SevenNet-0 (machine-learned potential) gives Ge6TeSe5 [Cm] a shear modulus (Hill average) of 11.20 GPa, a Young's modulus (Hill average) of 29.70 GPa, a Poisson's ratio (Hill average) of 0.326, a longitudinal speed of sound in a polycrystal of 2.876 km/s, a transverse speed of sound in a polycrystal of 1.461 km/s and an elastic Debye temperature of 166.1 K.